{"compound": "WC-type zirconium monotelluride", "system": "r2SCAN-relaxed structure", "method": "r2SCAN", "remark": "its Fermi surface is small, so slight doping could change this greatly", "areal ballistic conductance for transport normal to the (0001) plane [×10¹⁵ S/m²]": 0.0499, "areal ballistic conductance for transport normal to the (10-10) plane [×10¹⁵ S/m²]": 0.0424, "areal ballistic conductance for transport normal to the (11-20) plane [×10¹⁵ S/m²]": 0.0428, "areal ballistic conductance for transport normal to the (10-11) plane [×10¹⁵ S/m²]": 0.0505}
{"compound": "CrB-type strontium monosilicide", "system": "r²SCAN geometry, c < a < b setting", "method": "r2SCAN + spin-orbit coupling", "areal ballistic conductance for transport normal to the (111) plane [×10¹⁵ S/m²]": 0.196}
{"compound": "BaPtSn3", "space_group": "I4mm, no. 107", "system": "r2SCAN-relaxed structure", "method": "HSE06", "areal ballistic conductance for transport normal to the (001) plane [×10¹⁵ S/m²]": 0.285, "areal ballistic conductance for transport normal to the (100) plane [×10¹⁵ S/m²]": 0.372, "areal ballistic conductance for transport normal to the (110) plane [×10¹⁵ S/m²]": 0.370, "areal ballistic conductance for transport normal to the (101) plane [×10¹⁵ S/m²]": 0.368, "areal ballistic conductance for transport normal to the (111) plane [×10¹⁵ S/m²]": 0.368}
{"compound": "D019 Al3Y", "space_group": "P63/mmc", "method": "r2SCAN", "remark": "not checked against measurements", "areal ballistic conductance for transport normal to the (0001) plane [×10¹⁵ S/m²]": 0.566, "areal ballistic conductance for transport normal to the (10-10) plane [×10¹⁵ S/m²]": 0.309, "areal ballistic conductance for transport normal to the (11-20) plane [×10¹⁵ S/m²]": 0.318, "areal ballistic conductance for transport normal to the (10-11) plane [×10¹⁵ S/m²]": 0.486, "direction-averaged specific Sharvin conductance [×10¹⁵ S/m²]": 0.417}
{"compound": "CaNi2As2", "space_group": "I4/mmm", "system": "r2SCAN structure", "method": "r2SCAN", "areal ballistic conductance for transport normal to the (001) plane [×10¹⁵ S/m²]": 0.707, "areal ballistic conductance for transport normal to the (100) plane [×10¹⁵ S/m²]": 0.547, "areal ballistic conductance for transport normal to the (110) plane [×10¹⁵ S/m²]": 0.544, "areal ballistic conductance for transport normal to the (101) plane [×10¹⁵ S/m²]": 0.581, "areal ballistic conductance for transport normal to the (111) plane [×10¹⁵ S/m²]": 0.564}
{"compound": "Y6Pt13Ga4", "space_group": "Im-3m, no. 229", "system": "r2SCAN-relaxed structure", "method": "LAK", "areal ballistic conductance for transport normal to the (001) plane [×10¹⁵ S/m²]": 0.245, "areal ballistic conductance for transport normal to the (110) plane [×10¹⁵ S/m²]": 0.250, "areal ballistic conductance for transport normal to the (111) plane [×10¹⁵ S/m²]": 0.254}
{"compound": "Ga", "space_group": "Cmcm", "method": "LAK", "remark": "not checked against measurements; the lattice has imaginary phonons at 295 K in one or more functionals", "areal ballistic conductance for transport normal to the (001) plane [×10¹⁵ S/m²]": 1.21, "areal ballistic conductance for transport normal to the (100) plane [×10¹⁵ S/m²]": 0.862, "areal ballistic conductance for transport normal to the (010) plane [×10¹⁵ S/m²]": 0.940, "areal ballistic conductance for transport normal to the (110) plane [×10¹⁵ S/m²]": 0.878, "areal ballistic conductance for transport normal to the (101) plane [×10¹⁵ S/m²]": 1.07, "areal ballistic conductance for transport normal to the (011) plane [×10¹⁵ S/m²]": 1.14}
{"compound": "SrAuCd", "space_group": "Pnma, no. 62", "system": "DFT-r2SCAN optimised structure, b_0 < a_0 < c_0", "method": "r2SCAN + spin-orbit coupling", "areal ballistic conductance for transport normal to the (111) plane [×10¹⁵ S/m²]": 0.408}
{"compound": "YRhGa", "space_group": "Pnma", "system": "r2SCAN structure, axes b < a < c", "method": "PBEsol", "areal ballistic conductance for transport normal to the (001) plane [×10¹⁵ S/m²]": 0.245, "areal ballistic conductance for transport normal to the (100) plane [×10¹⁵ S/m²]": 0.462, "areal ballistic conductance for transport normal to the (010) plane [×10¹⁵ S/m²]": 0.625, "areal ballistic conductance for transport normal to the (110) plane [×10¹⁵ S/m²]": 0.625, "areal ballistic conductance for transport normal to the (101) plane [×10¹⁵ S/m²]": 0.386, "areal ballistic conductance for transport normal to the (011) plane [×10¹⁵ S/m²]": 0.563}
{"compound": "AuTl2", "space_group": "I4/mcm, no. 140", "system": "r2SCAN-relaxed structure", "method": "HSE06", "areal ballistic conductance for transport normal to the (001) plane [×10¹⁵ S/m²]": 0.430, "areal ballistic conductance for transport normal to the (100) plane [×10¹⁵ S/m²]": 0.493, "areal ballistic conductance for transport normal to the (110) plane [×10¹⁵ S/m²]": 0.492, "areal ballistic conductance for transport normal to the (101) plane [×10¹⁵ S/m²]": 0.445, "areal ballistic conductance for transport normal to the (111) plane [×10¹⁵ S/m²]": 0.458}
{"compound": "NiGa5", "space_group": "I4/mcm", "system": "r2SCAN structure", "method": "r2SCAN + spin-orbit coupling", "areal ballistic conductance for transport normal to the (001) plane [×10¹⁵ S/m²]": 0.547, "areal ballistic conductance for transport normal to the (100) plane [×10¹⁵ S/m²]": 0.302, "areal ballistic conductance for transport normal to the (110) plane [×10¹⁵ S/m²]": 0.281, "areal ballistic conductance for transport normal to the (101) plane [×10¹⁵ S/m²]": 0.413, "areal ballistic conductance for transport normal to the (111) plane [×10¹⁵ S/m²]": 0.375}
{"compound": "ScZn12", "space_group": "I4/mmm, no. 139", "system": "r2SCAN-relaxed structure", "method": "PBEsol", "areal ballistic conductance for transport normal to the (001) plane [×10¹⁵ S/m²]": 0.599, "areal ballistic conductance for transport normal to the (100) plane [×10¹⁵ S/m²]": 0.400, "areal ballistic conductance for transport normal to the (110) plane [×10¹⁵ S/m²]": 0.418, "areal ballistic conductance for transport normal to the (101) plane [×10¹⁵ S/m²]": 0.557, "areal ballistic conductance for transport normal to the (111) plane [×10¹⁵ S/m²]": 0.531}